VTi2Si2Ge (Cmmm, No. 65); PBEsol; bulk modulus: 148 GPa
Mg3S2Se (Immm), (010) surface, 5.3 Å film; HSE06; mean distance to the nearest neighbour: 2.552 Å; distance between the film's outermost nuclei: 3.203 Å; shortest distance between two atoms: 2.509 Å
CdAgCsTe2 (I-4m2, No. 119), (100)-oriented surface, 9.1 Å slab; N12-SX; calculated band gap: 1.9 eV
MnCd4S4Se (I-4, No. 82), (100)-oriented surface, 13.8 Å slab; HSE06; ionization potential: 6.1 eV